{"compound": "Hf5Ge3", "space_group": "P63/mcm", "system": "(10-11) surface, ending in half a plane of Hf over Ge", "method": "r²SCAN", "specific surface energy [J/m²]": 2.03}
{"compound": "cubic In2RuLi", "space_group": "Fm-3m", "system": "(110) face, In2RuLi-terminated, with In2RuLi beneath", "method": "r²SCAN", "specific surface energy [J/m²]": 1.01}
{"compound": "hexagonal AlMnNd3S7", "space_group": "P6_3", "system": "(10-10) face, terminated by a half layer of Mn, with 2 S beneath", "method": "r²SCAN", "specific surface energy [J/m²]": 0.75}
{"compound": "cubic PtCs2H6", "space_group": "Fm-3m", "system": "(331) face, terminated by 2 H, with Cs beneath", "method": "r²SCAN", "specific surface energy [J/m²]": 0.17}
{"compound": "Sr4Cu3Mn2O4S4", "space_group": "Ibam", "system": "(010) surface, ending in half a plane of Cu2O2 over Sr2MnS2, CuO2, Sr2MnS2, Cu2O2 and Sr2MnS2", "method": "r²SCAN", "specific surface energy [J/m²]": 0.90}
{"compound": "hexagonal Zr5GeSb3", "space_group": "P6_3/mcm", "system": "(10-10) face, Sb-terminated, with Zr beneath", "method": "r²SCAN", "specific surface energy [J/m²]": 1.19}
{"compound": "orthorhombic Bi2Sr3O", "space_group": "Cmcm", "system": "(021) face, O-terminated, with Sr beneath", "method": "r2SCAN+rVV10", "specific surface energy [J/m²]": 0.73}
{"compound": "tetragonal CuDyAs2", "space_group": "P4/nmm", "system": "(102) face, CuAs-terminated, with Dy beneath", "method": "r²SCAN", "specific surface energy [J/m²]": 0.93}
{"compound": "tetragonal Mn2LaSi2B", "space_group": "P4/mmm", "system": "(001) face, terminated by a half layer of La, with Si beneath", "method": "r²SCAN", "specific surface energy [J/m²]": 1.41}
{"compound": "ZnMn2S4", "space_group": "Fd-3m", "system": "(111) surface, ending in half a plane of Mn over Zn", "method": "r²SCAN", "specific surface energy [J/m²]": 0.62}
{"compound": "monoclinic Sr4SeS3", "space_group": "C2/m", "system": "(31-1) face, Sr4SeS3-terminated, with Sr4SeS3 beneath", "method": "r2SCAN+rVV10", "specific surface energy [J/m²]": 0.55}
{"compound": "trigonal AlSc2F9", "space_group": "P-3m1", "system": "(01-11) face, terminated by a half layer of F, with F and Sc2AlF6 beneath", "method": "r²SCAN", "specific surface energy [J/m²]": 0.83}
{"compound": "hexagonal antiperovskite Ba3SbN", "system": "(10-11) face, terminated by a half layer of N, with 2 Ba beneath", "method": "r2SCAN+rVV10", "specific surface energy [J/m²]": 0.76}
{"compound": "rhombohedral In3Te4", "space_group": "R-3m", "system": "(10-14) face, Te-terminated, with In beneath", "method": "r2SCAN+rVV10", "specific surface energy [J/m²]": 0.42}
{"compound": "orthorhombic NiSb2 (nickel diantimonide)", "space_group": "Pnnm", "system": "(100) face, terminated by a half layer of Ni, with Sb beneath", "method": "r²SCAN", "specific surface energy [J/m²]": 0.81}
{"compound": "tetragonal Ga2ZnIrBa", "space_group": "P4/mmm", "system": "(100) face, terminated by a half layer of BaGa, with IrZnGa beneath", "method": "r²SCAN", "specific surface energy [J/m²]": 0.90}
{"compound": "rocksalt caesium fluoride", "space_group": "Fm-3m", "system": "(210) face, CsF-terminated, with CsF beneath", "method": "r²SCAN", "specific surface energy [J/m²]": 0.23}
{"compound": "monoclinic CaSiP2O8", "space_group": "C2/m", "system": "(11-2) face, O-terminated, with O beneath", "method": "r²SCAN", "specific surface energy [J/m²]": 0.69}
{"compound": "tetragonal ZnPt2Nb", "space_group": "P4/mmm", "system": "(001) face, terminated by a half layer of Zn, with Pt beneath", "method": "r²SCAN", "specific surface energy [J/m²]": 1.77}
{"compound": "Ta2As", "space_group": "Pnnm", "system": "(100) surface, ending in half a plane of As over TaAs", "method": "r²SCAN", "specific surface energy [J/m²]": 1.54}
{"compound": "Mg7In", "space_group": "I4/mmm", "system": "(114) surface, ending in Mg7In over Mg7In", "method": "r²SCAN", "specific surface energy [J/m²]": 0.58}
{"compound": "hexagonal GaCo3Ge2", "space_group": "P6/mmm", "system": "(10-11) face, terminated by a half layer of CoGa, with Ge beneath", "method": "r²SCAN", "specific surface energy [J/m²]": 1.82}
{"compound": "cubic PtSbSe", "space_group": "P2_13", "system": "(110) face, Se-terminated, with Pt2SbSe beneath", "method": "r²SCAN", "specific surface energy [J/m²]": 0.67}
{"compound": "trigonal TiP2O6F2", "space_group": "P-3", "system": "(0001) face, F-terminated, with P beneath", "method": "r2SCAN+rVV10", "specific surface energy [J/m²]": 0.12}